Calculated properties

Formula; Space group; Case; Method; Seebeck coefficient at 600 K (doping 1e+18 per cm³) [μV/K]; Seebeck coefficient at 600 K (doping 1e+19 per cm³) [μV/K]; Seebeck coefficient at 600 K (doping 1e+20 per cm³) [μV/K]; Seebeck coefficient at 600 K (doping 1e+21 per cm³) [μV/K]
orthorhombic B2BaBe2O6; Fddd; electrons in the conduction band; r²SCAN + SOC; -573; -379; -210; -84